Computed values

crystal & system & method & remark & segregation energy at the most stable site, relative to a substitutional site in bulk Al (negative = favorable segregation) [eV] \\
\hline
Ga at the Σ5 (310)[001] symmetric tilt grain boundary in fcc Al & one solute atom per 1.01 nm² & RPBE & the same calculation in r2SCAN missed its lab check & -0.17 \\